Calculated properties

| Crystal | Space group | System | Functional | Remark | Result |
|---|---|---|---|---|---|
| platinum lithium boride Pt2LiB | P-3m1, No. 164 | - | DFT (PBEsol) | - | lowest zone-center optical phonon frequency (negative if imaginary) 78.11 1/cm |
| manganese zinc cobalt selenide MnZn2CoSe4 | P-42m, No. 111 | under uniaxial strain of +1.5% in the [001] direction | MACE-MPA-0 (machine-learned potential) | doubtful: it relaxed to a cell whose proportions differ from the given one's by over 8% | lowest zone-center optical phonon frequency (negative if imaginary) 54.62 1/cm |
| D022 niobium trialuminide | I4/mmm, No. 139 | - | r2SCAN meta-GGA | - | lowest zone-center optical phonon frequency (negative if imaginary) 174.8 1/cm |
| scandium indium nitride ScInN2 | R3m, No. 160 | (0001) biaxial strain, ε = -1.5% | PET-MAD-S 1.6+D3(BJ) (machine-learned potential) | - | lowest zone-center optical phonon frequency (negative if imaginary) 99.27 1/cm; average κL at room temperature 65.15 W/m·K; lattice thermal conductivity κ⊥ (normal to c) at room temperature 75.64 W/m·K; lattice thermal conductivity parallel to c (300 K) 44.15 W/m·K; lattice thermal conductivity (κxx + κyy + κzz)/3 at room temperature with one isotope per element 65.47 W/m·K |
| LaBi2O4Br | P4/mmm | - | MACE-MPA-0 (machine-learned potential) | - | lowest zone-center optical phonon frequency (negative if imaginary) 33.47 1/cm |
| Sc2SiGeO7 | Cm, No. 8 | (001) biaxial strain, ε = -0.75% | r2SCAN meta-GGA | - | lowest zone-center optical phonon frequency (negative if imaginary) 112.1 1/cm; average ε∞ 3.450; directionally averaged long-wavelength refractive index 1.857 |
| CsKAg2Te2 | P-3m1 | - | PET-OMAD-S (machine-learned potential) | - | lowest zone-center optical phonon frequency (negative if imaginary) 36.00 1/cm |
| zinc niobium fluoride ZnNbF6 | P312, No. 149 | under 10 GPa | SevenNet-l3i5 (machine-learned potential) | - | lowest zone-center optical phonon frequency (negative if imaginary) 81.11 1/cm |